With PET-OMat-S (machine-learned potential), we obtain for Bi3Rb2CsTe2SSe3 in Cm a ΔE_mix vs. Cm Cs3Bi3Te2SSe3 and Cm Rb3Bi3Te2SSe3 of 1.445 meV per atom.